Calculated properties

Compound; Symmetry; Method; Result
orthorhombic MgSeO3; Pnma, #62; DFT-r2SCAN; "density 4.42 g/cc; ΔE vs. competing phases 37 meV/atom; cohesive energy 4.31 eV atom⁻¹"
orthorhombic Au2IBr; Cmme, #67; DD-r2SCANH with spin-orbit coupling; difference between the lowest direct and fundamental band gaps (E_dir − Eg) in DD-r2SCANH 0.08 eV